Computed values

Q: What does r²SCAN give for monoclinic Hf₂ZrO(010) surface (Cc)?
A: The specific surface energy is 2.00 J/m².

Q: What does HSE06 give for tetragonal Ag₂GaAlS₄ (I-4)?
A: The calculated E_gap is 2.70 eV.

Task: estimate the the RPA on the spins' coupling (on r2SCAN+U's orbitals) result for orthorhombic CrF₅ (Pbcm) (remark: too small to rank the orders).
Answer: RPA energy gain of ferromagnetic over antiparallel alignment -3 meV per magnetic atom

Task: estimate the r²SCAN result for trigonal ScRh₃Al₂ (P-3m1).
Answer: ρ_calc 7.92 g/cc, signed distance to the hull of all other phases (positive above) 6 meV atom⁻¹, atomisation energy per atom 5.75 eV per atom and Fermi-level density of states 0.17 per eV per atom

Q: What does HSE06 give for cubic In₃VO₆ (Ia-3)?
A: The formation enthalpy is -1.89 eV per atom.

Q: What does r²SCAN give for C15 HfCr₂?
A: The shear modulus of elasticity is 68 GPa and the Young's modulus (Y) is 150 GPa.

Q: What does r²SCAN give for cubic NiSn₂ (Fm-3m)?
A: The ρ_calc is 8.17 g/cc, the signed distance to the hull of all other phases (positive above) is 11 meV atom⁻¹, the atomisation energy per atom is 3.85 eV per atom and the Fermi-level density of states is 0.37 per eV per atom.

Task: estimate the r²SCAN result for PrCuAl3 (I4mm) (remark: 4f moments left out).
Answer: net magnetization 0.00 μ_B/atom

Q: What does r²SCAN give for hexagonal Mo₁₅S₁₉ (P6₃/m)?
A: The formation enthalpy is -0.75 eV per atom.

Q: What does r²SCAN give for B18H16S2 (P21/c)?
A: The formation enthalpy is -0.10 eV per atom.

Q: What does r2SCAN+U give for monoclinic Na₃Mn₂SbO₆ (C2/m)?
A: The formation enthalpy is -1.97 eV per atom.

Task: estimate the r²SCAN result for monoclinic MnIr₅(111) surface (P2/m).
Answer: work function φ 5.28 eV

Task: estimate the r²SCAN result for monoclinic CuMg₂InSe₄ (Cm).
Answer: shear modulus of elasticity 19 GPa and Young's modulus (Y) 51 GPa

Task: estimate the r2SCAN+rVV10 result for monoclinic RbNaZrS₃ (C2/c).
Answer: compression modulus 31 GPa

Q: What does r2SCAN+rVV10 give for cubic RbSrCl₃?
A: The ρ_calc is 2.63 g/cc, the signed distance to the hull of all other phases (positive above) is 96 meV atom⁻¹ and the atomisation energy per atom is 3.94 eV per atom.

Task: estimate the r²SCAN result for monoclinic NaSbP₂S₆ (P2₁).
Answer: net magnetization 0.00 μ_B/atom

Q: What does HSE06 give for cubic ordered Sr₀.₂₅Ca₀.₇₅O (Pm-3m)?
A: The calculated Eg^dir is 5.02 eV.

Task: estimate the r²SCAN result for Co3GeSe5 (P2/m).
Answer: formation enthalpy -0.31 eV per atom

Task: estimate the HSE06 result for tetragonal MgHgSn₂P₄ (I-4).
Answer: calculated Eg^dir 1.32 eV, ρ_calc 4.85 g/cc and signed distance to the hull of all other phases (positive above) 31 meV atom⁻¹

Task: estimate the AMSET (on r2SCAN+U's bands) result for orthorhombic Cd₂OS (Pna2₁) (light: lamp, lifetime: 1, gap: HSE06, bands: semilocal, shift: 0.43) (remark: with an input set by hand).
Answer: electron mobility in the cell 366.6 cm2/V·s and μh in the photovoltaic cell 6.6 cm2/V·s

Q: What does DD-RSH-CAM with spin-orbit coupling give for P4Se5 (Pna21)?
A: The calculated E_gap is 2.82 eV.

Task: estimate the r²SCAN result for monoclinic PbPr₂Ge₂S₈ (Cc).
Answer: ρ_calc 4.57 g/cc and signed distance to the hull of all other phases (positive above) -9 meV atom⁻¹
As measured, PbPr2Ge2S8 (trigonal, R-3c) has a density of 4.721 g/cm³ (calculated from X-ray cell).

Q: What does r²SCAN give for orthorhombic Ta₃O₇F (Cmmm)?
A: The calculated E_gap is 2.79 eV.

Q: What does r²SCAN give for hexagonal Th₃PbC₂ (P6₃/mmc)?
A: The shear modulus of elasticity is 44 GPa and the Young's modulus (Y) is 114 GPa.